DFT results

| Compound | System | Theory | Remark | VBM depth below vacuum [eV] |
|---|---|---|---|---|
| Ge2S3Se | sheet, on the lattice of Sn2S3Se | HSE06@PBE | doubtful | 7.16 |
| indium telluride (In2Te3) | ultrathin sheet, on the lattice of Sb2Te3 | HSE06+D3(BJ) | - | 5.31 |
| platinum sulfide (PtS2) | ultrathin sheet | HSE06 hybrid DFT | - | 7.03 |
| ordered Sn0.5Ge0.5Se2 | ultrathin sheet | DFT (PBEsol) | - | 5.73 |